DFT results

Formula; System; Method; Remark; Vertical level above valence band of amorphous ZrO2 (charge +1 to +2) [eV]; Relaxation energy after the vertical transition (charge +1 to +2) [eV]; Mass-weighted displacement ΔQ between the charge states (+2/+1) [amu^½ Å]
an O vacancy near the interface of amorphous ZrO2 on amorphous Al2O3; 4.2 Å into the amorphous ZrO2 from interface 1, at a site bonded to 3 Zr; HSE06; "one site in one model; the glass itself may hold the carrier; a nearby site is lower; a lower state of another sort isn't counted; a lower structure may be missing; this method missed its lab check; includes rebonding"; 2.78; 1.44; 4.5